According to rev-vdW-DF2, Pt3NiSe8 (R-3m, no. 166) has a formation enthalpy of -0.32 eV per atom.
At the MACE-MPA-0 (machine-learned potential) level, dicadmium stannate (C2/m, no. 12) shows a formation enthalpy of -1.41 eV per atom.
According to r2SCAN meta-GGA, ordered HgGeP0.5As1.5 (C2, no. 5) has a lattice parameter a of 8.374 angstrom, a b of 11.25 angstrom, a c of 8.373 angstrom, a crystallographic density Dx of 6.753 g cm⁻³, a mean nearest-neighbor separation of 2.453 angstrom and a cell angle beta (conventional cell) of 90.30 deg.
At the r²SCAN-L level, VPt (P4/nmm, no. 129) (with the lattice vectors of VNi) shows an electronic DOS in a window of about ±0.2 eV centered on the Fermi energy of 0.721 states/eV per atom and an average Fermi velocity of 3.521 10⁵ m/s.
At the DFT (PBEsol) level, Mo3IrN (Pm-3m, no. 221) shows a polycrystalline Poisson's ratio ν (Hill average) of 0.269, a polycrystalline longitudinal sound velocity of 6.742 km s⁻¹, a polycrystalline transverse sound velocity of 3.792 km s⁻¹ and a Debye temperature ΘD from the average sound velocity of 531.0 K.
According to DFT (PBEsol), K2BaMnV2O8 (P-3m1) (-1% biaxial strain in the (11-20) plane) has a net magnetization of 0.36 μB per atom.
According to DFT (PBEsol), Co3GeSi (Cmcm) has a longest center-to-vertex distance in the Si coordination polyhedron of 2.361 angstrom.
According to DFT (PBEsol), Cs3Tl2GaO6 (C2/m) (+0.75% biaxial strain in the (010) plane) has a mean atomic volume of 16.9 Å3/atom.